Computed values

At the HSE06 hybrid DFT level, a nearest-neighbor S_N–V_Al pair in wurtzite aluminium nitride in P6_3mc, No. 186 (charge 0, spin 1, about Cs symmetry, nucleus: Al with 3 N at 1.86 to 1.87 Å and 1 S at 2.25 Å, 3.83 Å from the atom with the most spin, mean of 2 alike) (remark: the isotropic part lacks core polarization) shows a smallest-magnitude principal value of the ²⁷Al hyperfine tensor of 1.04 MHz, a ²⁷Al principal hyperfine constant A_ii (middle in magnitude) of 1.35 MHz and a principal ²⁷Al hyperfine coupling of largest magnitude of 3.57 MHz.
At the HSE06 hybrid DFT level, a nearest-neighbor Y_Al–Zn_Al pair in corundum (aluminum(III) oxide) (charge +2, spin 3/2, about C1 symmetry, nucleus: Al with 6 O at 1.83 to 2.00 Å, 1.91 Å from the atom with the most spin) (remark: the ground state is unsure; the isotropic part lacks core polarization) shows a smallest-magnitude principal value of the ²⁷Al hyperfine tensor of -7.57 MHz, a ²⁷Al principal hyperfine constant A_ii (middle in magnitude) of -8.51 MHz and a principal ²⁷Al hyperfine coupling of largest magnitude of -8.93 MHz.